DFT results

DFT-HSE06 predicts that orthorhombic Al2BaSi2 (space group Cmcm) has a computed E_gap of 0.00 eV.
DFT-HSE06 predicts that orthorhombic AgCs2Br2F2 (space group Cmce) has a computed E_gap of 1.83 eV.
DFT-HSE06 gives orthorhombic Na3K2SiP3 (space group Pnma) a computed E_gap of 1.52 eV.
DFT-r2SCAN gives tetragonal ZnPt9Nb2 (space group P4/mmm) a computed E_gap of 0.00 eV.
r2SCAN+U gives triclinic V2OF5 (space group P1) a computed E_gap of 1.17 eV.
DFT-r2SCAN predicts that La11Ni4Al9 (space group Cmmm) has a computed E_gap of 0.00 eV.
DFT-HSE06 gives trigonal SnAlSbO6 (space group P-31c) a computed E_gap of 3.57 eV.
DFT-HSE06 predicts that triclinic PuCsH2Br8 (space group P-1) has a computed E_gap of 1.51 eV.